Task: estimate the r²SCAN+D3(BJ) result for InGaSn2 (P4/mmm) (remark: doubtful: it relaxed to a cell whose proportions differ from the given one's by over 8%).
Answer: formation energy from the elements 0.13 eV/atom